Formula & Case & Method & Remark & 300 °C reverse rate constant per site at unit coverages, log10(k/s⁻¹) \\
\hline
N$_{2}$H$_{4}$* → 2 NH$_{2}$* on CH$_{2}$CHCH$_{2}$-precovered Mo(321) (2.7 CH$_{2}$CHCH$_{2}$/nm²) & surface cell area 1.11 nm² & harmonic transition-state theory on r²SCAN+rVV10//rev-vdW-DF2 & the same calculation in rev-vdW-DF2 missed its lab check on clean surfaces' barriers & -19.0 \\
reaction Ru(Me-amd)2(CO)2* → Ru(CH3NC(CH3)NCH2)(Me-amd)(CO)2* + H* on Ru(0001) precovered with 12.6 Si per nm² & 1.59 nm² cell, Me-amd: N,N'-dimethylacetamidinate & harmonic transition-state theory on optB88-vdW//rev-vdW-DF2 & the same calculation in rev-vdW-DF2 missed its lab check on clean surfaces' barriers; the surface itself rearranges; the layer rearranges into a higher form than its reference, and a lower one may exist; an adsorbed state may be short-lived; the layer has a lower arrangement that the search missed; the search may have missed a lower arrangement of the layer & -6.2 \\